Computed values

β-Al0.25Ga1.75O3/β-Al0.75In0.5Ga0.75O3 on β-Al0.75In0.5Ga0.75O3(001) was studied in a dielectric-dependent hybrid + SOC, where its conduction-band edge of β-Al0.75In0.5Ga0.75O3 above that of β-Al0.25Ga1.75O3 equals -0.020 eV, its computed bandgap of β-Al0.25Ga1.75O3 equals 4.954 eV and its computed bandgap of β-Al0.75In0.5Ga0.75O3 equals 4.942 eV.
Within r²SCAN+rVV10, Ni3N (0001) (P6322) covered by LaZn (111) (Pm-3m) is found to have a work of separation W_sep of 3.44 J m⁻², a d_min (film–substrate) of 2.10 Å and a Φ(LaZn) − Φ(Ni3N) of -3.13 eV.
the KPrTe2 (0001) (R-3m)/ZrO2 (111) (Fm-3m) heterojunction was studied in r²SCAN+rVV10 with HSE06 band edges (remark: 4f levels left out), where its valence-band edge of KPrTe2 above that of ZrO2 equals 4.74 eV and its conduction-band edge of KPrTe2 above that of ZrO2 equals 1.35 eV.
Within r²SCAN+rVV10, ZnS (110) (F-43m) covered by Ni3B (011) (Pnma) is found to have a d_min (film–substrate) of 2.14 Å and an interface dipole (ID) of -0.03 eV.
Within r²SCAN+rVV10, Au (100) (Fm-3m) covered by LaOCl (001) (P4/nmm) (remark: this method missed its lab check) is found to have a bulk static dielectric constant of the film material along the film normal of 10.5 and a bulk-crystal electronic permittivity of the film material in the film's out-of-plane direction of 3.95.
Within r²SCAN+rVV10, P63/mmc PdTe(10-11) on P-62m TaN(10-11) is found to have a work of separation W_sep of 1.98 J m⁻², a d_min (film–substrate) of 2.13 Å and a Φ(PdTe) − Φ(TaN) of 0.90 eV.
TiB in contact with GaP (001) was studied in r²SCAN, where its interfacial energy per unit area (γ_int) equals 1.06 J m⁻².
Within r²SCAN+rVV10, CuI (110) (F-43m) covered by TaNi3 (010) (Pmmn) is found to have a d_min (film–substrate) of 2.35 Å and an interface dipole (ID) of 0.44 eV.
Bi4Te3 (10-11) (R-3m) covered by Pd (100) (Fm-3m) was studied in r²SCAN+rVV10 (remark: this method failed a lab check: work of separation), where its work of separation W_sep equals 2.61 J m⁻².
Within r²SCAN+rVV10, BN (0001) (P63/mmc) covered by CuMnAs (100) (P4/nmm) is found to have a d_min (film–substrate) of 3.21 Å and an interface dipole (ID) of 0.65 eV.
the In (101)–single-layer SnS2 interface was studied in r²SCAN+rVV10, where its work of adhesion W_adh for rigid separation equals 0.580 J m⁻², its interface distance d equals 2.737 Å, its work function Φ of the contact equals 3.940 eV and its change in vacuum level upon adsorption of the 2D material equals 1.149 eV.
a MoP (0001) (P-6m2) contact on Fe2O3 (0001) (R-3c) was studied in r²SCAN+rVV10 with HSE06 band edges (remark: this method failed a lab check: a barrier's change between two metals on one substrate), where its Schottky barrier height for electrons equals 1.02 eV and its Schottky barrier height for holes equals 2.42 eV.
CoSi on 6H-SiC(0001) was studied in r²SCAN, where its interfacial energy per unit area (γ_int) equals 2.10 J m⁻².
Within HSE06 + SOC, Cd0.25Zn0.75O/Cd0.125Zn0.875O on Cd0.25Zn0.75O(10−10) is found to have a conduction-band edge of Cd0.125Zn0.875O above that of Cd0.25Zn0.75O of 0.198 eV, a computed bandgap of Cd0.25Zn0.75O of 1.901 eV and a computed bandgap of Cd0.125Zn0.875O of 2.079 eV.
Fm-3m ZrN(100) on P-62m TaN(11-20) was studied in r²SCAN+rVV10, where its d_min (film–substrate) equals 2.14 Å.
Within r²SCAN+rVV10, PbZrO3 (011) (Pbam) covered by ZrTe2 (0001) (P-3m1) (remark: this method failed a lab check: work of separation) is found to have a work of separation W_sep of 0.27 J m⁻².
the Bi (0001)/LiNbO3 (11−20) (lithium niobate structure) interface was studied in r²SCAN+rVV10 (remark: this method failed a lab check: a work of adhesion's change between two substrates), where its work of separation W_sep equals 0.33 J m⁻², its min(W_sep, 2γ_metal) equals 0.33 J m⁻² and its angle of contact equals 87 degrees.
Within r²SCAN+rVV10 with HSE06 band edges, an Al (111) (Fm-3m) contact on SrCaGe (001) (Pnma) (remark: this method failed a lab check: a barrier's change between two metals on one substrate) is found to have a Schottky barrier height for electrons of 0.65 eV and a Schottky barrier height for holes of 0.21 eV.
Within r²SCAN+rVV10 with HSE06 band edges, the ZnGeAs2 (100) (I-42d)/InGaAs2 (001) (P-4m2) [zincblende (100)] heterojunction, coincidence cell 3 (remark: not checked against measurements) is found to have a valence-band edge of ZnGeAs2 above that of InGaAs2 of 0.06 eV and a conduction-band edge of ZnGeAs2 above that of InGaAs2 of 0.53 eV.
Within r²SCAN+rVV10 with HSE06 band edges, the InP (110) (F-43m)/CsGeI3 (11-20) (R3m) heterojunction is found to have a valence-band edge of InP above that of CsGeI3 of -1.77 eV and a conduction-band edge of InP above that of CsGeI3 of -1.46 eV.
Within r²SCAN+rVV10 with HSE06 band edges, the RbHoSe2 (10-14) (R-3m)/Mg2Si (110) (Fm-3m) heterojunction (remark: 4f levels left out) is found to have a valence-band edge of RbHoSe2 above that of Mg2Si of -2.04 eV and a conduction-band edge of RbHoSe2 above that of Mg2Si of -0.02 eV.
Within r²SCAN+rVV10 with HSE06 band edges, F-43m CdS(100) on P-4m2 InGaAs2(001) [zincblende (100)], fit 4 (remark: not checked against measurements) is found to have a valence-band edge of CdS above that of InGaAs2 of -1.20 eV and a conduction-band edge of CdS above that of InGaAs2 of 0.35 eV.
Within r²SCAN+rVV10, P6/mmm NbB2(10-11) on R-3m Bi2Te3(0001) (remark: this method failed a lab check: work of separation) is found to have a work of separation W_sep of 0.65 J m⁻².
amorphous B2Hf2O7 on 4H-SiC was studied in r²SCAN with hybrid band edges (remark: a learned potential made the glass), where its valence-band edge of 4H-SiC above that of B2Hf2O7 equals 2.45 eV.